Computed values

At the DFT (PBEsol) level, Al at the Σ3 (111)[1-10] symmetric tilt grain boundary in fcc Rh (one solute atom per 0.75 nm²) (remark: the same calculation in r2SCAN missed its lab check) shows a ΔE_seg for the most stable segregation site, bulk Rh substitutional reference (negative = attractive) of -0.08 eV.